Calculated properties

compound & system & theory & remark & result \\
\hline
dried non-crystalline SiO₂ with strained, surface-exposed Si and free OH at an areal density of 1.4 nm⁻² & surface Si atom (bonded to 4 O, and to P of the adsorbate; 1.5 Å below the adsorbate-free surface's top heavy atom) beside intact adsorbed PH3, θ = 0.69 nm⁻² & HSE06 ΔSCF on r²SCAN+rVV10 geometries & its lab check passed, but had no case like this; one small patch, and a learned potential made the glass; the surface is metastable, as it has a lower form & core-level Si 2p3/2 binding energy (from the vacuum level of the adsorbate-free surface, calibrated to one measured line) 109.36 eV; core-level Si 2p3/2 binding-energy shift (relative to the substrate's own line) 0.51 eV \\
Si(100)-(2×1), with one OH and one H on each dimer, and every OH on the same side of the row & surface Si atom (bonded to O and Si, and to 2 O of the adsorbate; 0.3 Å below the adsorbate-free surface's top heavy atom) beside reacted H2O2 (split into 2 × OH (on Si)), coverage 0.85 per nm² & HSE06 ΔSCF on r²SCAN+rVV10 geometries & other products may be lower & core-level Si 2p3/2 binding energy (from the vacuum level of the adsorbate-free surface, calibrated to one measured line) 106.30 eV; core-level Si 2p3/2 binding-energy shift (relative to the substrate's own line) 2.62 eV \\
bare NiSi(010), in the setting Pnma, whose b is the shortest axis & surface Si atom (bonded to 4 Ni and Si, and to N of the adsorbate; level with the adsorbate-free surface's top heavy atom) beside intact adsorbed NO, coverage 0.89 per nm² & RPBE ΔSCF on r²SCAN+rVV10 geometries & its lab check passed, but had no case like this; the thin slab distorts; the surface is metastable, as it has a lower form; at best metastable, as a reacted form is lower & core-level Si 2p3/2 binding energy (from the Fermi level, calibrated to one measured line) 99.63 eV; core-level Si 2p3/2 binding-energy shift (relative to the substrate's own line) -0.05 eV \\
bare CoSi₂(111) slab whose topmost trilayer is Si–Co–Si & surface Si atom (bonded to 3 Co and 3 Si, and to Al of the adsorbate; 0.1 Å below the adsorbate-free surface's top heavy atom) beside intact adsorbed AlMe3, θ = 0.91 nm⁻² & r²SCAN ΔSCF on r²SCAN+rVV10 geometries & its lab check passed, but had no case like this; at best metastable, as a reacted form is lower & core-level Si 2p3/2 binding energy (from the Fermi level, calibrated to one measured line) 98.61 eV; core-level Si 2p3/2 binding-energy shift (relative to the substrate's own line) -0.78 eV; initial-state part of the Si 2p3/2 shift (relative to the substrate's own line) -0.57 eV; final-state (screening) part of the Si 2p3/2 shift (relative to the substrate's own line) -0.21 eV \\